{"compound": "WMoP2Cl2", "space_group": "P3m1, trigonal", "system": "neutral antisite Mo on the W sublattice, biaxially strained by +2.25% in the (0001) plane, supercell of 24 atoms, pure-element chemical potentials", "method": "PBE+rVV10L", "remark": "doubtful: it includes the strain energy of another functional's geometry", "ΔEf [eV]": -0.46}
{"compound": "Ni2PAs (11-20)", "space_group": "P-6m2, hexagonal", "system": "film thickness 8.7 Å", "method": "DFT (PBEsol)", "electronic density of states near the Fermi level (within about 0.2 eV) [states/eV per atom]": 0.556}
{"compound": "CuMnAs (100)", "space_group": "P4/nmm, tetragonal", "system": "film thickness 8.9 Å", "method": "DFT (PBE)", "remark": "not the ground state", "theoretical energy band gap [eV]": 0.00}
{"compound": "HfZrCN", "space_group": "R3m, rhombohedral", "system": "neutral interstitial C, 28-atom supercell, referenced to the pure elements", "method": "DFT (PBE)", "remark": "doubtful: it includes the strain energy of another functional's geometry", "ΔEf [eV]": 4.78}
{"compound": "HfZr3O8", "space_group": "Pmm2", "method": "DFT (PBEsol)", "theoretical widest band gap in the vicinity of the Fermi level [eV]": 4.097, "theoretical energy gap between occupied and unoccupied states [eV]": 4.097}
{"compound": "GaAlO3 (11-20)", "space_group": "R3c, rhombohedral", "system": "film thickness 4.9 Å", "method": "HSE06@PBE", "ionization energy [eV]": 8.13}
{"compound": "L1₂-ordered AgPt3", "method": "r²SCAN+rVV10", "electronic density of states near the Fermi level (within about 0.2 eV) [states/eV per atom]": 0.855, "average band velocity magnitude at EF [10⁵ m/s]": 4.478}
{"compound": "AgO", "space_group": "P42/mmc", "method": "SCAN", "electronic density of states near the Fermi level (within about 0.4 eV) [states/eV per atom]": 0.478}